Calculated properties

r²SCAN run on Ru2Ni [Immm, orthorhombic] finished: density of states within about 0.2 eV of the Fermi energy = 0.926 states/eV per atom, average electron speed at the Fermi level = 3.942 10⁵ m/s
GGA-PBE run on Ta2C [P-31m, trigonal] finished: density of states within about 0.2 eV of the Fermi energy = 0.367 states/eV per atom
GGA-PBE run on Cu3ZnMg2 [R-3m, rhombohedral] finished: density of states within about 0.2 eV of the Fermi energy = 0.375 states/eV per atom
LDA run on hexagonal FeTe [P6_3/mmc, hexagonal], +1% uniaxial strain along [0001], other dimensions held finished: density of states within about 0.2 eV of the Fermi energy = 1.030 states/eV per atom, average electron speed at the Fermi level = 2.736 10⁵ m/s, DOS spin polarization near EF = -40.45 %, largest local magnetic moment (spin contribution) = 2.083 Bohr magnetons [measured: unstrained FeTe (P4/nmm): ordered moment 2 μB (for Fe, approximate, slightly off-stoichiometric)]
LDA run on B2 RhAl, on the lattice of FeRh (remark: doubtful) finished: density of states within about 0.2 eV of the Fermi energy = 0.267 states/eV per atom, average electron speed at the Fermi level = 5.520 10⁵ m/s
revPBE run on FeCoNi2 [Pmmm], -1% biaxial strain in the (001) plane finished: density of states within about 0.2 eV of the Fermi energy = 0.798 states/eV per atom, average electron speed at the Fermi level = 3.020 10⁵ m/s, DOS spin polarization near EF = -62.79 %, largest local magnetic moment (spin contribution) = 2.652 Bohr magnetons
LDA run on ordered W0.5Mo0.5 [Cmme, orthorhombic], -0.8% biaxial strain in the (001) plane finished: density of states within about 0.2 eV of the Fermi energy = 0.552 states/eV per atom, mean in-plane stress (negative in compression) = -4.365 GPa
r²SCAN run on PtSi [P6_3mc, hexagonal] finished: density of states within about 0.2 eV of the Fermi energy = 0.309 states/eV per atom, structural energy difference relative to the Pnma form = 274.5 meV atom⁻¹
GGA-PBEsol run on PdBa2O3 [Immm, orthorhombic], +1.5% biaxial strain in the (001) plane finished: density of states within about 0.2 eV of the Fermi energy = 0.165 states/eV per atom, strain energy per atom = 4.529 meV atom⁻¹, mean in-plane stress (negative in compression) = 2.831 GPa
GGA-PBEsol run on ordered Sn0.4Si0.6 [R3m, rhombohedral] (remark: doubtful) finished: density of states within about 0.2 eV of the Fermi energy = 0.026 states/eV per atom
GGA-PBEsol run on ordered Si0.5Ge0.3Sn0.2 [R3m, rhombohedral] finished: density of states within about 0.2 eV of the Fermi energy = 0.058 states/eV per atom
LDA run on Ni2PtFe [P-6m2, hexagonal], +2.4% uniaxial strain along [1-100] finished: density of states within about 0.2 eV of the Fermi energy = 1.113 states/eV per atom, average electron speed at the Fermi level = 2.824 10⁵ m/s, DOS spin polarization near EF = -59.66 %, largest local magnetic moment (spin contribution) = 2.594 Bohr magnetons
WC run on MnFePt6 [P4/mmm] finished: density of states within about 0.2 eV of the Fermi energy = 0.810 states/eV per atom, DOS spin polarization near EF = 4.49 %, largest local magnetic moment (spin contribution) = 3.969 Bohr magnetons
optB88-vdW run on Ta4PI [P4mm] (remark: doubtful) finished: density of states within about 0.2 eV of the Fermi energy = 0.628 states/eV per atom
r²SCAN run on Nb3Sn [Pm-3n], on the lattice of Nb3Ge finished: density of states within about 0.2 eV of the Fermi energy = 1.290 states/eV per atom
rev-vdW-DF2 run on MoReSe4 [Cm], -1.2% uniaxial strain along [100] finished: density of states within about 0.2 eV of the Fermi energy = 0.438 states/eV per atom, strain energy per atom = 0.486 meV atom⁻¹, longitudinal stress in uniaxial tension (+) or compression (−) = -0.537 GPa
LDA run on CsN2 [I4/mmm, tetragonal] finished: density of states within about 0.2 eV of the Fermi energy = 0.568 states/eV per atom, average electron speed at the Fermi level = 4.206 10⁵ m/s
LDA run on Zr2Ni2Ge3Si [Pm] finished: density of states within about 0.2 eV of the Fermi energy = 0.312 states/eV per atom
GGA-PBE run on Ti2Hf2CN3 [R-3m, rhombohedral], +4.5% uniaxial strain along [0001], other dimensions held finished: density of states within about 0.2 eV of the Fermi energy = 0.360 states/eV per atom, strain energy per atom = 30.18 meV atom⁻¹, longitudinal stress in uniaxial tension (+) or compression (−) = 19.20 GPa
GGA-PBEsol run on Y2MgGe2 [P4/mbm, tetragonal] finished: density of states within about 0.2 eV of the Fermi energy = 0.289 states/eV per atom
vdW-DF run on Bi2NiTe4, free-standing 2D crystal finished: density of states within about 0.2 eV of the Fermi energy = 0.718 states/eV per atom
r²SCAN run on CrNb2Hf2N5 [I4/mmm, tetragonal] finished: density of states within about 0.2 eV of the Fermi energy = 0.394 states/eV per atom, DOS spin polarization near EF = 13.96 %, largest local magnetic moment (spin contribution) = 2.989 Bohr magnetons
GGA-PBE run on CrAuTe2 [P-3m1, trigonal], +2% biaxial strain in the (11-20) plane finished: density of states within about 0.2 eV of the Fermi energy = 0.360 states/eV per atom, average electron speed at the Fermi level = 5.130 10⁵ m/s, DOS spin polarization near EF = 30.97 %, largest local magnetic moment (spin contribution) = 3.244 Bohr magnetons, strain energy per atom = 4.150 meV atom⁻¹, mean in-plane stress (negative in compression) = 1.354 GPa
AM05 run on PtCoGeSi [P21/m] finished: density of states within about 0.2 eV of the Fermi energy = 0.230 states/eV per atom
r²SCAN run on ZnIr4Zr [F-43m, cubic], at 6 GPa finished: density of states within about 0.2 eV of the Fermi energy = 0.711 states/eV per atom
GGA-PBEsol run on TaCr3CN3 [P3m1, trigonal], -0.8% uniaxial strain along [0001] finished: density of states within about 0.2 eV of the Fermi energy = 0.415 states/eV per atom, strain energy per atom = 1.278 meV atom⁻¹, longitudinal stress in uniaxial tension (+) or compression (−) = -5.909 GPa
GGA-PBEsol run on D022 Al3V (remark: doubtful) finished: density of states within about 0.2 eV of the Fermi energy = 0.204 states/eV per atom
r²SCAN+D3(BJ) run on Cu2SrN2 [P2/m, monoclinic] finished: density of states within about 0.2 eV of the Fermi energy = 0.629 states/eV per atom
GGA-PBEsol run on Nb3Mo3CoAg [R3], +1.5% biaxial strain in the (0001) plane finished: density of states within about 0.2 eV of the Fermi energy = 1.153 states/eV per atom, DOS spin polarization near EF = 10.67 %, largest local magnetic moment (spin contribution) = 1.089 Bohr magnetons
GGA-PBE run on PdCu5 [C2/m], -0.8% biaxial strain in the (010) plane finished: density of states within about 0.2 eV of the Fermi energy = 0.304 states/eV per atom, strain energy per atom = 1.181 meV atom⁻¹, mean in-plane stress (negative in compression) = -1.830 GPa
revTPSS run on La2NiZnSb4 [P-4m2], -2.4% biaxial strain in the (110) plane, other dimensions held finished: density of states within about 0.2 eV of the Fermi energy = 0.292 states/eV per atom
GGA-PBE run on monoclinic CuF2 [P21/c], -4.5% uniaxial strain along [001], other dimensions held (remark: not the ground state; doubtful) finished: density of states within about 0.2 eV of the Fermi energy = 0.201 states/eV per atom, DOS spin polarization near EF = -57.06 %, strain energy per atom = 12.33 meV atom⁻¹, longitudinal stress in uniaxial tension (+) or compression (−) = -6.458 GPa